crystal, symmetry, method, enthalpy of mixing ΔH_mix from the R-3m end members Ba₄N₂FBr and Sr₄N₂FBr [meV/atom]
monoclinic BaSr₃N₂FBr, P2/m, PBEsol, 9.655